Simulation summary

At the HSE06 level, silicon ditelluride (space group I4/mcm, No. 140) shows an electronic DOS in a window of about ±0.2 eV centered on the Fermi energy of 0.189 states/eV per atom. According to MS-PBEl, CuInSn (space group F-43m) has an electronic DOS in a window of about ±0.2 eV centered on the Fermi energy of 0.352 states/eV per atom and a mean Fermi velocity ⟨vF⟩ of 11.79 10⁵ m/s. According to PBEsol+D3(BJ), Cu2GeP2 (space group I-42d, No. 122) (on the lattice of Cu2SiP2) has an electronic DOS in a window of about ±0.2 eV centered on the Fermi energy of 0.037 states/eV per atom. At the MS-PBEl level, Pd4NiCuSn2 (space group Pmmm, No. 47) shows an electronic DOS in a window of about ±0.2 eV centered on the Fermi energy of 0.380 states/eV per atom. At the LDA level, AlAuB4 (space group P6/mmm, No. 191) (at 12 GPa) shows an electronic DOS in a window of about ±0.2 eV centered on the Fermi energy of 0.131 states/eV per atom. According to r2SCAN+rVV10, AgCo2AlTe4 (space group I-42m) (remark: not the ground state; doubtful) has an electronic DOS in a window of about ±0.2 eV centered on the Fermi energy of 0.809 states/eV per atom. According to r2SCAN, ordered Ta0.5Nb0.5Cr2Mo (space group P-4m2, No. 115) has an electronic DOS in a window of about ±0.2 eV centered on the Fermi energy of 0.539 states/eV per atom. At the PBEsol level, Fe8Ag (space group I4/mmm, No. 139) shows an electronic DOS in a window of about ±0.2 eV centered on the Fermi energy of 1.054 states/eV per atom, a DOS spin polarization near EF of -11.17 % and a maximum spin magnetic moment on a single atom of 2.414 μB. At the PBEsol level, Cu2FeAl (space group Fm-3m) (remark: not the ground state) shows an electronic DOS in a window of about ±0.2 eV centered on the Fermi energy of 1.135 states/eV per atom, a mean Fermi velocity ⟨vF⟩ of 2.462 10⁵ m/s, a DOS spin polarization near EF of -72.99 % and a maximum spin magnetic moment on a single atom of 2.482 μB. According to HSEsol, Pt7Ni (space group Fm-3m) (remark: doubtful: the run may have ended in a false, metastable or unconverged electronic or spin state) has an electronic DOS in a window of about ±0.2 eV centered on the Fermi energy of 0.743 states/eV per atom, a DOS spin polarization near EF of -45.50 % and a maximum spin magnetic moment on a single atom of 1.258 μB. According to optB86b-vdW, MAX-phase chromium aluminum carbide has an electronic DOS in a window of about ±0.2 eV centered on the Fermi energy of 0.826 states/eV per atom. At the PBEsol level, RuFeNi4 (space group Pmmm, No. 47) shows an electronic DOS in a window of about ±0.2 eV centered on the Fermi energy of 1.055 states/eV per atom, a DOS spin polarization near EF of -0.45 %, a maximum spin magnetic moment on a single atom of 2.696 μB and a μ_orb of the most magnetic element of 0.057 μB. At the r2SCAN+SOC level, Ni3In (space group Pm-3m) shows an electronic DOS in a window of about ±0.2 eV centered on the Fermi energy of 0.714 states/eV per atom, a maximum spin magnetic moment on a single atom of 0.342 μB and a maximum absolute m_orb over all atomic sites of 0.025 μB. At the r2SCAN+rVV10 level, TiNb4 (space group C2/m, No. 12) shows an electronic DOS in a window of about ±0.2 eV centered on the Fermi energy of 1.338 states/eV per atom. According to r2SCAN, Sc4AsTe4 (space group I4/m, No. 87) has an electronic DOS in a window of about ±0.2 eV centered on the Fermi energy of 0.412 states/eV per atom. According to PBEsol, Gd2AgZn (space group P4/mmm) (+2% biaxial strain in the (001) plane) has an electronic DOS in a window of about ±0.2 eV centered on the Fermi energy of 0.868 states/eV per atom, a mean Fermi velocity ⟨vF⟩ of 2.974 10⁵ m/s, a DOS spin polarization near EF of -4.68 %, a maximum spin magnetic moment on a single atom of 7.133 μB, an E_strain of 4.533 meV per atom and an average in-plane stress (tensile positive) of 1.652 GPa. At the r2SCAN level, FeCoPt2Ni2 (space group P-6m2, No. 187) (at 2 GPa) shows an electronic DOS in a window of about ±0.2 eV centered on the Fermi energy of 0.651 states/eV per atom, a DOS spin polarization near EF of -56.88 % and a maximum spin magnetic moment on a single atom of 3.221 μB. At the OFR2 level, YPd2P2 (space group P4/nmm, No. 129) shows an electronic DOS in a window of about ±0.2 eV centered on the Fermi energy of 0.283 states/eV per atom. At the r2SCAN+SOC level, Zr2S (space group P63/mmc, No. 194) shows an electronic DOS in a window of about ±0.2 eV centered on the Fermi energy of 0.390 states/eV per atom. At the HISS level, TmCuGe (space group P63mc) shows an electronic DOS in a window of about ±0.2 eV centered on the Fermi energy of 0.129 states/eV per atom, a DOS spin polarization near EF of 18.61 % and a maximum spin magnetic moment on a single atom of 2.009 μB. At the LDA level, MnRuBr6 (space group C2/m, No. 12) shows an electronic DOS in a window of about ±0.2 eV centered on the Fermi energy of 0.833 states/eV per atom, a DOS spin polarization near EF of -11.37 % and a maximum spin magnetic moment on a single atom of 4.255 μB. At the rev-vdW-DF2+SOC level, BaMnAs (space group P4/nmm, No. 129) shows an electronic DOS in a window of about ±0.2 eV centered on the Fermi energy of 0.671 states/eV per atom, a maximum spin magnetic moment on a single atom of 1.929 μB and a maximum absolute m_orb over all atomic sites of 0.028 μB. At the PBEsol level, Nb7Ru (space group Im-3m, No. 229) (+4.5% uniaxial strain along [001], other dimensions held) shows an electronic DOS in a window of about ±0.2 eV centered on the Fermi energy of 1.080 states/eV per atom, an E_strain of 30.71 meV per atom and a longitudinal stress in uniaxial tension (+) or compression (−) of 12.39 GPa. At the MS-B86bl level, Au4B (space group R-3m, No. 166) (-2.4% biaxial strain in the (0001) plane, other dimensions held) shows an electronic DOS in a window of about ±0.2 eV centered on the Fermi energy of 0.329 states/eV per atom.